Computed values

Compound, Case, Theory, Remark, E°_red (vs. SHE) [V]
the aqueous half-reaction [TiF2(OH)3(H2O)]⁻ + e⁻ ⇌ [TiF2(OH)3(H2O)]²⁻, -, r2SCAN-D4/SMD//B3LYP-D4 with no outer waters and a literature proton hydration energy, the same calculation in ωB97M-V/SMD missed its lab check; the method's mean absolute error on like measurements is 0.26 V, -2.20
aqueous half-reaction [Cu(C₅HF₆O₂)(H₂O)₄]⁺ + e⁻ → [Cu(C₅HF₆O₂)(H₂O)₂] + 2 H₂O, "ligand, in any protonation state: hexafluoroacetylacetonate", ωB97M-V/SMD//B3LYP-D4 with 12 explicit outer waters, the method's mean absolute error on like measurements is 0.19 V, 0.07